Computed values

We ran LAK on r²SCAN geometries on Fd-3m diamond containing 5.5×10²¹ cm⁻³ of substitutional Bi (3.12% of all C sites) (periodic neutral impurities, r2SCAN lattice of the undoped host, spin-orbit coupling neglected) (remark: not checked against measurements; its carriers are neither clearly free nor bound) and found that its energy of the lowest VBM-derived level in the doped crystal relative to the undoped VBM is -1.602 eV, its weight of the lowest split VBM level in the spectral function is 26 %, its ΔE on doping of the 2nd-lowest split VBM level is 0.635 eV and its weight of the second-lowest split VBM level in the spectral function is 63 %.

We ran r²SCAN on r²SCAN+rVV10 geometries on 2H-phase MoTe₂ (P63/mmc) with 2.08% C-for-Te substitution (dopant concentration 5.4×10²⁰ cm⁻³) (bulk layered structure, periodically repeated neutral impurities, r2SCAN+rVV10 lattice of the pure host, spin-orbit coupling not included) (remark: not checked against measurements) and found that its energy of the lowest VBM-derived level in the doped crystal relative to the undoped VBM is -0.089 eV, its weight of the lowest split VBM level in the spectral function is 84 %, its ΔE on doping of the 2nd-lowest split VBM level is 0.645 eV and its weight of the second-lowest split VBM level in the spectral function is 9 %.

We ran TASK on r²SCAN geometries on 4H-SiC:Te (P63mc, 0.781% of C sites, [Te] = 3.8×10²⁰ cm⁻³) (neutral dopants in a periodic supercell, hexagonal site with 4 Si neighbours, lattice fixed at the undoped host's r2SCAN values, site symmetry m, without spin-orbit coupling) (remark: not checked against measurements; another form is close in energy, and other methods may prefer it) and found that its energy of the lowest VBM-derived level in the doped crystal relative to the undoped VBM is -0.085 eV, its weight of the lowest split VBM level in the spectral function is 28 %, its ΔE on doping of the 2nd-lowest split VBM level is 0.053 eV, its weight of the second-lowest split VBM level in the spectral function is 41 %, its doping-induced shift of the third-lowest level into which the valence band edge splits is 0.273 eV and its spectral weight of the third-lowest level into which the valence band edge splits is 16 %.

We ran r²SCAN on β-Ga₂O₃ (C2/m) containing B_Ga defects at 6.3×10²⁰ cm⁻³ (1.67% of all Ga sites) (dopants: neutral and periodic, site neighbors: 4 O, lattice: undoped r2SCAN, site symmetry: m, SOC: off) (remark: not checked against measurements; another form is close in energy, and other methods may prefer it) and found that its energy of the lowest VBM-derived level in the doped crystal relative to the undoped VBM is -0.091 eV, its weight of the lowest split VBM level in the spectral function is 11 %, its ΔE on doping of the 2nd-lowest split VBM level is 0.008 eV, its weight of the second-lowest split VBM level in the spectral function is 77 %, its doping-induced shift of the third-lowest level into which the valence band edge splits is 0.126 eV and its spectral weight of the third-lowest level into which the valence band edge splits is 7 %.

When crystalline Si₃Ge (P-4m2) with 7.5×10²⁰ cm⁻³ of Tl impurities at 2.08% Si-site occupancy (ordered alloy host, neutral periodic dopants, site surrounded by 2 Si and 2 Ge, undoped r2SCAN lattice kept, Wyckoff site symmetry mm2, no SOC) is calculated with LAK on r²SCAN geometries (remark: not checked against measurements; another form is close in energy, and other methods may prefer it), the energy of the lowest VBM-derived level in the doped crystal relative to the undoped VBM is -0.668 eV, the weight of the lowest split VBM level in the spectral function is 9 %, the ΔE on doping of the 2nd-lowest split VBM level is 0.171 eV, the weight of the second-lowest split VBM level in the spectral function is 43 %, the doping-induced shift of the third-lowest level into which the valence band edge splits is 0.263 eV and the spectral weight of the third-lowest level into which the valence band edge splits is 39 %.

We ran TASK on r²SCAN+rVV10 geometries on γ-InSe in space group R3m with P on 3.12% of its Se sites, N(P) = 5.3×10²⁰ cm⁻³ (bulk vdW solid, neutral dopant array, 3-fold In-coordinated site in the lower half of the layer (z), undoped-host lattice parameters from r2SCAN+rVV10, site point group 3m, SOC off) (remark: not checked against measurements; another form is close in energy, and other methods may prefer it) and found that its energy of the lowest VBM-derived level in the doped crystal relative to the undoped VBM is -0.542 eV, its weight of the lowest split VBM level in the spectral function is 9 %, its ΔE on doping of the 2nd-lowest split VBM level is 0.139 eV and its weight of the second-lowest split VBM level in the spectral function is 90 %.

When germanium (space group Fd-3m) substitutionally doped with magnesium to 3.4×10²⁰ atoms/cm³ (0.781 atomic percent) (periodically doped with neutral impurities, r2SCAN cell parameters from before doping, excluding SOC, CB edge read at the L point) is calculated with TASK on r²SCAN geometries (remark: not checked against measurements), the energy of the lowest VBM-derived level in the doped crystal relative to the undoped VBM is -0.463 eV, the weight of the lowest split VBM level in the spectral function is 15 %, the ΔE on doping of the 2nd-lowest split VBM level is 0.150 eV and the weight of the second-lowest split VBM level in the spectral function is 83 %.

We ran LAK on r²SCAN geometries on the F-43m SiGe host with oxygen incorporated at 3.12% of the germanium lattice positions (7.3×10²⁰ cm⁻³) (ordered alloy, periodic array of neutral dopants, at the undoped r2SCAN lattice, site symmetry mm2, no spin-orbit coupling) (remark: not checked against measurements) and found that its energy of the lowest VBM-derived level in the doped crystal relative to the undoped VBM is -0.180 eV, its weight of the lowest split VBM level in the spectral function is 49 %, its ΔE on doping of the 2nd-lowest split VBM level is 0.037 eV, its weight of the second-lowest split VBM level in the spectral function is 30 %, its doping-induced shift of the third-lowest level into which the valence band edge splits is 0.783 eV and its spectral weight of the third-lowest level into which the valence band edge splits is 12 %.

We ran TASK on r²SCAN geometries on the F-43m GaAs host with manganese incorporated at 3.12% of the gallium lattice positions (6.9×10²⁰ cm⁻³) (periodically repeated neutral impurity with -43m point symmetry, at the pure host's r2SCAN lattice constants, SOC not included) (remark: not checked against measurements) and found that its energy of the lowest majority-spin VBM-derived level relative to the undoped VBM is -0.622 eV, its spectral wt. (lowest VB-edge sublevel, maj. spin) is 14 %, its energy shift on doping of the second-lowest component of the split valence band maximum in the majority-spin channel is 0.230 eV and its host VBM character of the second-lowest VBM-derived majority-spin level is 84 %.

We ran TASK on r²SCAN+rVV10 geometries on 2H-phase MoTe₂ (P63/mmc) with 2.08% N-for-Te substitution (dopant concentration 5.4×10²⁰ cm⁻³) (bulk layered structure, periodically repeated neutral impurities, r2SCAN+rVV10 lattice of the pure host, spin-orbit coupling not included) (remark: not checked against measurements; its carriers are neither clearly free nor bound; the valence band edge is ill-defined) and found that its dopant-induced shift ΔE of the lowest-lying sublevel of the minority-spin valence-band edge is -0.269 eV, its host VBM character of the lowest VBM-derived minority-spin level is 44 %, its energy shift on doping of the second-lowest component of the split valence band maximum in the minority-spin channel is 0.347 eV and its share of the valence-band-edge spectral weight in its second-lowest split component (minority spin) is 49 %.

We ran r²SCAN on Ia-3 In₂O₃ with 4.8×10²⁰ Nb atoms/cm³ occupying 1.56% of the In positions (ordered array of neutral impurities, 6 nearest-neighbor O, pure host's r2SCAN lattice, local symmetry 2, spin-orbit coupling neglected) (remark: not checked against measurements) and found that its energy of the lowest VBM-derived level in the doped crystal relative to the undoped VBM is -0.203 eV, its weight of the lowest split VBM level in the spectral function is 19 %, its ΔE on doping of the 2nd-lowest split VBM level is -0.004 eV and its weight of the second-lowest split VBM level in the spectral function is 76 %.